Computed values

β-Ga2O3, oxygen–gallium divacancy (VO–VGa), energetically preferred configuration in each charge state by DFT-r2SCAN (remark: the supercell may bias an open shell's anisotropy; not checked against measurements) => lowest eigenvalue of the elastic dipole tensor in charge state 0 (positive for lattice expansion) -9.5 eV, middle principal value of the elastic dipole tensor P_ij at q = 0 (positive = expands the crystal) -6.3 eV, elastic dipole tensor, max. principal value (q = 0, > 0 for expansion) 1.8 eV
rutile SnO2 in P42/mnm, interstitial H, in its lowest form at each charge by DD-r²SCAN (remark: not checked against measurements) => lowest diagonal component of the elastic dipole tensor in its principal axes, for charge state +1 and a Fermi level at the valence band edge (positive if it swells the crystal) -2.8 eV, intermediate principal double-force moment of the defect (elastic dipole, positive = expansive), charge +1, Fermi level at the top of the valence band 3.0 eV, largest principal value of the elastic dipole tensor in charge state +1 with the Fermi level at the VBM (positive for lattice expansion) 8.2 eV
diamond (C), As–vacancy pair (VC–AsC), ground-state configuration along the migration path by DFT-r2SCAN (remark: depends on the cell's size; a rival form or path lies close; this method missed its lab check) => lowest diagonal component of the elastic dipole tensor in its principal axes, for charge state -1 and a Fermi level at the valence band edge (positive if it swells the crystal) -19.8 eV, intermediate principal double-force moment of the defect (elastic dipole, positive = expansive), charge -1, Fermi level at the top of the valence band 31.5 eV, largest principal value of the elastic dipole tensor in charge state -1 with the Fermi level at the VBM (positive for lattice expansion) 31.5 eV
GaN, complex of As at the N position and As at the N position (AsN–AsN), energetically preferred configuration in each charge state by DFT-HSE06 (remark: not checked against measurements) => lowest diagonal component of the elastic dipole tensor in its principal axes, for charge state +2 and a Fermi level at the valence band edge (positive if it swells the crystal) 24.2 eV, intermediate principal double-force moment of the defect (elastic dipole, positive = expansive), charge +2, Fermi level at the top of the valence band 47.0 eV, largest principal value of the elastic dipole tensor in charge state +2 with the Fermi level at the VBM (positive for lattice expansion) 49.8 eV
monoclinic HfO2 in P21/c, Te on O's site, in its lowest form at each charge by DFT-HSE06 (remark: the supercell may bias an open shell's anisotropy; not checked against measurements) => lowest diagonal component of the elastic dipole tensor in its principal axes, for charge state -1 and a Fermi level at the valence band edge (positive if it swells the crystal) 9.6 eV, intermediate principal double-force moment of the defect (elastic dipole, positive = expansive), charge -1, Fermi level at the top of the valence band 21.2 eV, largest principal value of the elastic dipole tensor in charge state -1 with the Fermi level at the VBM (positive for lattice expansion) 40.1 eV
4H-SiC in P63mc, complex of P at the Si position and F at the C position (PSi–FC), energetically preferred configuration in each charge state by DFT-HSE06 (remark: not checked against measurements) => lowest eigenvalue of the elastic dipole tensor in charge state 0 (positive for lattice expansion) -12.9 eV, middle principal value of the elastic dipole tensor P_ij at q = 0 (positive = expands the crystal) 10.9 eV, elastic dipole tensor, max. principal value (q = 0, > 0 for expansion) 25.7 eV
Si, complex of H at an interstitial site and substitutional C (H_i–C_Si), energetically preferred configuration in each charge state by DFT-r2SCAN => lowest eigenvalue of the elastic dipole tensor in charge state 0 (positive for lattice expansion) -11.5 eV, middle principal value of the elastic dipole tensor P_ij at q = 0 (positive = expands the crystal) -11.5 eV, elastic dipole tensor, max. principal value (q = 0, > 0 for expansion) 4.1 eV
corundum (Al2O3), complex of a vacancy on the Al sublattice and F at the O position (VAl–FO), energetically preferred configuration in each charge state by HSEsol (remark: not checked against measurements) => lowest diagonal component of the elastic dipole tensor in its principal axes, for charge state -2 and a Fermi level at the valence band edge (positive if it swells the crystal) 0.4 eV, intermediate principal double-force moment of the defect (elastic dipole, positive = expansive), charge -2, Fermi level at the top of the valence band 9.5 eV, largest principal value of the elastic dipole tensor in charge state -2 with the Fermi level at the VBM (positive for lattice expansion) 11.1 eV
cubic BN in F-43m, Ti at an interstitial site (Ti_i), ground-state configuration along the migration path by DFT-HSE06 (remark: a rival form or path lies close; not checked against measurements) => lowest diagonal component of the elastic dipole tensor in its principal axes, for charge state +2 and a Fermi level at the valence band edge (positive if it swells the crystal) 47.6 eV, intermediate principal double-force moment of the defect (elastic dipole, positive = expansive), charge +2, Fermi level at the top of the valence band 47.6 eV, largest principal value of the elastic dipole tensor in charge state +2 with the Fermi level at the VBM (positive for lattice expansion) 50.0 eV
C16 CuAl2, Li at the Al position (LiAl) by RPBE (remark: not checked against measurements) => minimum principal component of the elastic dipole tensor (positive = expansive) -1.1 eV, second-largest principal component of the elastic dipole tensor (positive if the defect expands the lattice) -0.2 eV, highest principal component of the elastic dipole tensor, P_max (positive for expansion of the host) 1.4 eV
hexagonal La2O3 in P-3m1, Si on La's site next to interstitial O, in its lowest form at each charge by DFT-HSE06 (remark: the pair may not be bound; not checked against measurements) => lowest diagonal component of the elastic dipole tensor in its principal axes, for charge state +1 and a Fermi level at the valence band edge (positive if it swells the crystal) -3.3 eV, intermediate principal double-force moment of the defect (elastic dipole, positive = expansive), charge +1, Fermi level at the top of the valence band 1.3 eV, largest principal value of the elastic dipole tensor in charge state +1 with the Fermi level at the VBM (positive for lattice expansion) 15.2 eV
wurtzite AlN in P63mc, Re on Al's site, in its lowest form at each charge by DD-r²SCAN (remark: not checked against measurements) => lowest diagonal component of the elastic dipole tensor in its principal axes, for charge state +1 and a Fermi level at the valence band edge (positive if it swells the crystal) 4.6 eV, intermediate principal double-force moment of the defect (elastic dipole, positive = expansive), charge +1, Fermi level at the top of the valence band 6.1 eV, largest principal value of the elastic dipole tensor in charge state +1 with the Fermi level at the VBM (positive for lattice expansion) 6.5 eV
MgO, complex of F at the O position and F at the O position (FO–FO), energetically preferred configuration in each charge state by DFT-HSE06 (remark: not checked against measurements) => lowest eigenvalue of the elastic dipole tensor in charge state 0 (positive for lattice expansion) 14.2 eV, middle principal value of the elastic dipole tensor P_ij at q = 0 (positive = expands the crystal) 14.7 eV, elastic dipole tensor, max. principal value (q = 0, > 0 for expansion) 21.5 eV
beta-Si3N4 in P63/m, As on Si's site, in its lowest form at each charge by DFT-r2SCAN (remark: not checked against measurements) => lowest diagonal component of the elastic dipole tensor in its principal axes, for charge state -3 and a Fermi level at the valence band edge (positive if it swells the crystal) 9.8 eV, intermediate principal double-force moment of the defect (elastic dipole, positive = expansive), charge -3, Fermi level at the top of the valence band 15.6 eV, largest principal value of the elastic dipole tensor in charge state -3 with the Fermi level at the VBM (positive for lattice expansion) 20.7 eV
monoclinic InGaZnO4 in P2/m, complex of F at an interstitial site and Al at the Ga position (F_i–Al_Ga), chemically ordered cations, lowest-energy relaxed structure in each charge state by DD-r²SCAN (remark: not checked against measurements) => lowest diagonal component of the elastic dipole tensor in its principal axes, for charge state -1 and a Fermi level at the valence band edge (positive if it swells the crystal) -2.0 eV, intermediate principal double-force moment of the defect (elastic dipole, positive = expansive), charge -1, Fermi level at the top of the valence band 6.8 eV, largest principal value of the elastic dipole tensor in charge state -1 with the Fermi level at the VBM (positive for lattice expansion) 12.3 eV
quartz (SiO2) in P3221, Bi at the Si position (BiSi), energetically preferred configuration in each charge state by DFT-r2SCAN (remark: not checked against measurements) => lowest diagonal component of the elastic dipole tensor in its principal axes, for charge state +1 and a Fermi level at the valence band edge (positive if it swells the crystal) -1.4 eV, intermediate principal double-force moment of the defect (elastic dipole, positive = expansive), charge +1, Fermi level at the top of the valence band 2.7 eV, largest principal value of the elastic dipole tensor in charge state +1 with the Fermi level at the VBM (positive for lattice expansion) 4.3 eV
zinc-blende Si0.5Ge0.5, Fe at an interstitial site (Fe_i), ordered alloy, ground-state structure in each charge state by DFT-r2SCAN (remark: not checked against measurements) => lowest diagonal component of the elastic dipole tensor in its principal axes, for charge state +1 and a Fermi level at the valence band edge (positive if it swells the crystal) 3.0 eV, intermediate principal double-force moment of the defect (elastic dipole, positive = expansive), charge +1, Fermi level at the top of the valence band 3.0 eV, largest principal value of the elastic dipole tensor in charge state +1 with the Fermi level at the VBM (positive for lattice expansion) 3.6 eV
bixbyite In2O3 in Ia-3, complex of an O self-interstitial and H at an interstitial site (O_i–H_i), energetically preferred configuration in each charge state by DFT-r2SCAN (remark: not checked against measurements) => lowest diagonal component of the elastic dipole tensor in its principal axes, for charge state -1 and a Fermi level at the valence band edge (positive if it swells the crystal) 7.4 eV, intermediate principal double-force moment of the defect (elastic dipole, positive = expansive), charge -1, Fermi level at the top of the valence band 14.6 eV, largest principal value of the elastic dipole tensor in charge state -1 with the Fermi level at the VBM (positive for lattice expansion) 14.6 eV
rutile GeO2 in P42/mnm, As on Ge's site next to interstitial H, in its lowest form at each charge by DFT-r2SCAN (remark: not checked against measurements) => lowest eigenvalue of the elastic dipole tensor in charge state 0 (positive for lattice expansion) 16.0 eV, middle principal value of the elastic dipole tensor P_ij at q = 0 (positive = expands the crystal) 20.4 eV, elastic dipole tensor, max. principal value (q = 0, > 0 for expansion) 25.2 eV
C54-TiSi2, complex of a vacancy on the Ti sublattice and Pt at the Ti position (VTi–PtTi), ground-state configuration along the migration path by DFT-r2SCAN (remark: a rival form or path lies close; not checked against measurements) => minimum principal component of the elastic dipole tensor (positive = expansive) -10.1 eV, second-largest principal component of the elastic dipole tensor (positive if the defect expands the lattice) -6.1 eV, highest principal component of the elastic dipole tensor, P_max (positive for expansion of the host) 0.1 eV
m-ZrO2, H at an interstitial site (H_i), energetically preferred configuration in each charge state by DFT-r2SCAN (remark: not checked against measurements) => lowest diagonal component of the elastic dipole tensor in its principal axes, for charge state +1 and a Fermi level at the valence band edge (positive if it swells the crystal) -2.4 eV, intermediate principal double-force moment of the defect (elastic dipole, positive = expansive), charge +1, Fermi level at the top of the valence band 0.2 eV, largest principal value of the elastic dipole tensor in charge state +1 with the Fermi level at the VBM (positive for lattice expansion) 5.1 eV